Simulation summary

According to LDA, monoclinic Ba2Pd2Si3Ge3 (C2, no. 5) has a density of states within about 0.4 eV of the Fermi level of 0.346 states/eV per atom. At the WC level, orthorhombic HfNi2Si2 (Fmmm, no. 69) shows a density of states within about 0.4 eV of the Fermi level of 0.561 states/eV per atom. At the SCAN level, cubic Nb6SnIr (Pm-3, no. 200) shows a density of states within about 0.4 eV of the Fermi level of 0.955 states/eV per atom. At the SOGGA level, monoclinic Na2NiPd2 (C2/m, no. 12) shows a density of states within about 0.4 eV of the Fermi level of 1.151 states/eV per atom, a spin polarisation near the Fermi level of -33.76 %, a largest spin moment on one atom of 0.422 μB and an energy of mixing from Na2Pd3 and Na2Ni3 in the Immm structure of -10.54 meV/atom. According to N12, monoclinic Ag2TiInO4 (C2/m, no. 12) (remark: not the ground state) has a density of states within about 0.4 eV of the Fermi level of 0.454 states/eV per atom and a largest spin moment on one atom of 0.170 μB. According to r²SCAN, BaNiRuGe2 (F222) has a density of states within about 0.4 eV of the Fermi level of 0.349 states/eV per atom and a highest zone-centre vibration of the computed cell of 286.6 cm⁻¹. At the r²SCAN+SOC level, monoclinic CaLaPt4 (C2/m, no. 12) shows a density of states within about 0.4 eV of the Fermi level of 0.559 states/eV per atom. According to r²SCAN, tetragonal Sr4Ir4AlGaSi2 (I4mm, no. 107) has a density of states within about 0.4 eV of the Fermi level of 0.457 states/eV per atom, a highest zone-centre vibration of the computed cell of 377.7 cm⁻¹ and an energy of mixing from Sr2Ir2GaSi and Sr2Ir2AlSi in the P4mm structure of -0.428 meV/atom. According to MS-PBEl, rock-salt TiC (Fm-3m, no. 225) has a density of states within about 0.4 eV of the Fermi level of 0.142 states/eV per atom. According to LDA, monoclinic AgIn2NiBiSb (C2, no. 5) has a density of states within about 0.4 eV of the Fermi level of 0.477 states/eV per atom. At the HSE12s level, trigonal Ti2Mo2S5Te3 (P3m1, no. 156) (uniaxial strain ∥ [1-100]: +2.25%) shows a density of states within about 0.4 eV of the Fermi level of 0.211 states/eV per atom. According to HSE06, monoclinic V3Zn6Al2Ga (C2/m, no. 12) (-0.75% equibiaxial strain in (001)) has a density of states within about 0.4 eV of the Fermi level of 0.232 states/eV per atom, an energy relative to the unstrained cell of 1.337 meV/atom and a mean in-plane stress, positive in tension of -2.144 GPa. At the rSCAN level, monoclinic TiSnS3Se (C2/m, no. 12) shows a density of states within about 0.4 eV of the Fermi level of 0.157 states/eV per atom. According to r²SCAN+SOC, orthorhombic YScPt4Zn6 (Immm, no. 71) has a density of states within about 0.4 eV of the Fermi level of 0.462 states/eV per atom. According to HISS, triclinic Ta10MoW (P-1, no. 2) has a density of states within about 0.4 eV of the Fermi level of 0.819 states/eV per atom and an energy of mixing from Ta5Mo and Ta5W in the C2/m structure of 0.437 meV/atom. According to r²SCAN+D3(BJ)+SOC, tetragonal La3ZnIn2 (P4/mmm, no. 123) has a density of states within about 0.4 eV of the Fermi level of 0.752 states/eV per atom. According to rev-vdW-DF2, monoclinic WInO4 (P21/c, no. 14) (uniaxial strain ∥ [100]: -2.4%) has a density of states within about 0.4 eV of the Fermi level of 0.404 states/eV per atom. At the WC level, orthorhombic AuAg (Pmma, no. 51) shows a density of states within about 0.4 eV of the Fermi level of 0.290 states/eV per atom. According to r²SCAN+SOC, monoclinic La4Ga3Si5 (Cm, no. 8) has a density of states within about 0.4 eV of the Fermi level of 0.414 states/eV per atom. According to WC, rhombohedral Sr7CaP4 (R3m, no. 160) has a density of states within about 0.4 eV of the Fermi level of 0.455 states/eV per atom. At the PBEsol level, orthorhombic TiSnS2Se2 (Imm2, no. 44) shows a density of states within about 0.4 eV of the Fermi level of 0.293 states/eV per atom, a shear modulus (Hill average) of 19.63 GPa, a Young's modulus (Hill average) of 49.90 GPa, a Poisson's ratio (Hill average) of 0.271, a longitudinal speed of sound in a polycrystal of 3.647 km/s and a transverse speed of sound in a polycrystal of 2.043 km/s. At the r²SCAN+rVV10 level, orthorhombic TaVIr2O8 (Immm, no. 71) (+0.5% equibiaxial strain in (001)) shows a density of states within about 0.4 eV of the Fermi level of 0.307 states/eV per atom, a spin polarisation near the Fermi level of 27.87 % and a largest spin moment on one atom of 1.099 μB. At the HSE06 level, Pb2SiGeC2 (P3m1) shows a density of states within about 0.4 eV of the Fermi level of 0.204 states/eV per atom and a highest zone-centre vibration of the computed cell of 673.9 cm⁻¹. According to r²SCAN+rVV10, orthorhombic MoCu2Al (Cmmm, no. 65) has a density of states within about 0.4 eV of the Fermi level of 0.280 states/eV per atom.